compound	symmetry	case	functional	remark	result
otherwise adsorbate-free InN(10-10) surface	-	reaction H* + H* → H2(g) (recombinative desorption) at two top atoms that face each other across a trough (In-H and N-H), A = 1.61 nm² per surface cell	HSE06-D3(BJ)//r2SCAN+rVV10	r2SCAN+rVV10 missed its lab check on barriers	activation barrier 1.62 eV; reverse barrier (from the adsorbed products) 0.06 eV; overall barrier (largest rise from any state to a later one, desorption included) 1.73 eV
amorphous InGaZnO4 surface at a coverage of 6.9 OH per nm²	-	O atom (in C4H11O3Si; bonded to H and Si; accepting an H bond from O, donating an H bond to O) of the adsorbed product of the step O-Si(OEt)3* + H2O → O-Si(OH)(OEt)2* + EtOH (earlier: Si(OEt)4 binds at O-H and loses OEt as EtOH), 0.86 nm⁻² coverage	r2SCAN ΔSCF on r2SCAN+rVV10 geometries	its lab check passed, but had no case like this; one small patch, and a learned potential made the glass; the surface is metastable, as it has a lower form; the product may have lower forms	core-level O 1s binding energy (from the vacuum level of the adsorbate-free surface, calibrated to one measured line) 536.35 eV; core-level O 1s binding-energy shift (relative to the substrate's own line) 1.80 eV; initial-state part of the O 1s shift (relative to the substrate's own line) 0.01 eV; final-state (screening) part of the O 1s shift (relative to the substrate's own line) 1.79 eV
reaction MoH2Cp2* → MoH2(cyclo[CCHCHCHCH])(Cp)* + H* on Si-terminated tetragonal MoSi2(112) precovered with 6.1 Cl per nm²	-	in-plane cell area 1.65 nm²	RPBE//rev-vdW-DF2	the surface itself rearranges; the layer rearranges into a higher form than its reference, and a lower one may exist; the search may have missed a lower arrangement of the layer; may include a further rebuilding of the surface	energy of the transition state relative to the gas-phase reactant 3.91 eV
germanium	No. 227	90° Shockley partial dislocation with an Pd interstitial, Burgers vector 1/6⟨112⟩, line along ⟨110⟩, glide plane (111), core structure: glide set, with the double-period reconstruction, one defect per 16.1 Å of line	r²SCAN	this method missed its lab check in Si	binding energy to the dislocation (positive if they attract, Fermi level 0.02 eV above the valence band) 0.87 eV; binding energy to the dislocation (positive if they attract, Fermi level 0.24 eV above the valence band) 0.87 eV